DFT results

PBEsol gives In3AlP3As [Aem2] (-1% uniaxial strain along [010]) a hole mass (harmonic mean over directions) of 0.163 m_e, an energy relative to the unstrained cell of 0.803 meV/atom and a uniaxial stress, positive in tension of -0.938 GPa.

LDA gives strontium selenogallate [Cccm] (+2.4% biaxial strain in the (010) plane, other dimensions held) a hole mass (harmonic mean over directions) of 0.671 m_e.

PBE gives ordered Ge₀.₅Si₀.₅O₂ [P2₁/c] (+2% uniaxial strain along [001]) a hole mass (harmonic mean over directions) of 1.403 m_e, an energy relative to the unstrained cell of 3.124 meV/atom and a uniaxial stress, positive in tension of 5.949 GPa.

PBE gives ordered Ga₀.₆Al₀.₄As₀.₈P₀.₂ [R3m] a hole mass (harmonic mean over directions) of 0.143 m_e, a shear modulus (Hill average) of 42.02 GPa, a Young's modulus (Hill average) of 104.0 GPa, an elastic constant C11 of 129.3 GPa and an elastic constant C12 of 38.44 GPa.

RPBE predicts that Ni₄O₈SiTi [F4̄3m] has a hole mass (harmonic mean over directions) of 1.604 m_e and a largest spin moment on one atom of 1.561 μB.